DFT results

paraelectric Sn2P2S6, (001) facet, S-terminated, with Sn beneath, from the bulk band edges by HSE06 => electron affinity (EA) 3.8 eV
fcc Rh, isolated Cu impurity by r2SCAN (remark: it replaces Rh) => solution energy relative to the elemental solute 0.30 eV, ΔH_sol at saturation 0.30 eV, solute relaxation volume -1.5 Å³ per solute atom, E_bind of the solute with its most strongly bound neighboring vacancy -0.06 eV
monoclinic Ga2O3, Li_Ga-In_Ga associate by HSE06 (remark: the host may rearrange around In_Ga–Li_Ga(+1)) => binding energy (energy released on pairing) for In_Ga⁰ + Li_Ga⁺ → (In_Ga-Li_Ga)⁺ -0.05 eV
rutile SnO2, Vac_Sn by r2SCAN (remark: v_Sn(0) can rearrange into a lower defect; the host may rearrange around v_Sn(0); the host may rearrange around v_Sn(-1); v_Sn can rearrange into a lower defect) => (0/-) thermodynamic transition level above the valence band edge 1.10 eV
zircon-type ScPO4, C_O by DD-RSH-CAM (remark: further charges may be stable) => (0/-) thermodynamic transition level above the valence band edge 5.08 eV, (0/-) thermodynamic transition level below the conduction band edge 3.79 eV, (-/2-) thermodynamic transition level above the valence band edge 6.22 eV, (-/2-) thermodynamic transition level below the conduction band edge 2.66 eV
bixbyite Sc2O3, Zr_Sc-Mg_Sc associate by PBE0 => (+/0) thermodynamic transition level above the valence band edge 0.85 eV, (0/2-) thermodynamic transition level above the valence band edge 5.81 eV
zircon-type HfSiO4, interstitial P (P_i) diffusion, net charge +5 by HSE06 (remark: r2SCAN's barrier changed by -0.31 eV from the smaller supercell to the larger, so it may not be converged in the cell's size; In r2SCAN a form with the displaced host atom further from the guest, or the host further rearranged, lies up to 0.6 eV below the lowest compact form; r2SCAN's value in the smaller cell, where this and the later corrections are taken, differs from the larger cell's by 0.31 eV; this method missed its lab check) => migration barrier along [0 0 1] 1.42 eV
Hg2CdSeS2 in Cmc2_1, (110) facet, HgCdSeS-terminated, with HgCdSeS beneath, from the bulk band edges by r2SCAN+rVV10 => ionization energy 5.8 eV
stannite Cu2HgSiTe4, La_Hg by HSE06 => (+/0) thermodynamic transition level above the valence band edge 0.84 eV, (+/0) thermodynamic transition level below the conduction band edge 0.00 eV
Ge0.976Zr0.024O2 in P4_2/mnm, random mixed crystal by r2SCAN => atomic volume 9 Å³/atom
YTi0.5V0.5O3 in Pnma, random mixed crystal by r2SCAN+U => average nearest-neighbor distance d(Ti–O) 2.00 angstrom, average nearest-neighbor distance d(V–O) 2.08 angstrom
C6H12N2NiO6 in P2_1, (101) facet, terminated by H (out of CH), with OH3 (out of CONH3), H, half a plane of H, H, CN (out of CONH3), CN, CH, 2 H, C (out of CH) and Ni beneath, from the bulk band edges by HSE06 => electron affinity (EA) 1.1 eV
Mg2GeSe4 in Pnma, N on Se's site, site 4c at 0.07 0.25 0.75, in the growth that favours it most by r2SCAN with HSE06 band edges (remark: further charges may be stable) => formation energy at the VBM for charge state 0 2.94 eV, formation energy at the VBM for charge state -1 3.55 eV
CaAl2As2O7 in R32, (10-14) facet, O-terminated, with Al, O and O beneath by r2SCAN => occupied surface-state energy relative to the VBM 0.61 eV, unoccupied surface-state depth (E_c − E_ss) 0.52 eV, scalar surface stress ½ Tr f (positive if tensile) -0.5 N/m
cation-ordered rock salt Li3NbO4, (310) facet, terminated by LiO (out of Li3NbO4), with half a plane of Li4O4, Li2NbO3 (out of Li3NbO4) and Li2NbO3 beneath by r2SCAN => outward relaxation of surface O atoms relative to the slab center 0.00 angstrom, outward relaxation of surface Li atoms relative to the slab center -0.23 angstrom
ZnBe2Se3 in Cc, Gd_Zn by HSE06 (remark: further charges may be stable; 4f levels left out) => (+/-) thermodynamic transition level above the valence band edge 2.97 eV, (+/-) thermodynamic transition level below the conduction band edge 0.56 eV